Computed values

configuration 515456 of the +2 charge state of the defect formed by inserting 1 carbon atom(s) and 2 silicon atom(s) into the Si lattice | r²SCAN | total energy change from the initial state: -3.46 eV